DFT results

## melt-quenched amorphous Zr0.55Al0.27Y0.1La0.08O1.775
r²SCAN+rVV10 results
remark: a learned potential made the glass
density: 5.089 g/cm³
Young's modulus: 141 GPa
mean coordination of the cations: 6.10
mean bond length: 2.124 Å
formation energy: -3.59 eV/atom

## melt-quenched amorphous Si0.81N0.19 (2.513 g/cc)
r²SCAN+rVV10 results
remark: a learned potential made the glass
Young's modulus: 136 GPa
mean coordination: 3.81
mean bond length: 2.178 Å
formation energy: -0.0914 eV/atom
pressure: 0.58 GPa

## melt-quenched amorphous AlLaMgOxNy (Al:La:Mg = 55:23:22, O:N = 93:7)
r2SCAN meta-GGA results
remark: a learned potential made the glass
static dielectric constant: 13.0

## amorphous Hf57Ti38Ta5 oxide
r²SCAN+rVV10 results
remark: a learned potential made the glass
density: 7.510 g/cm³
Young's modulus: 146 GPa
mean coordination of the cations: 6.24
mean bond length: 2.048 Å
formation energy: -3.52 eV/atom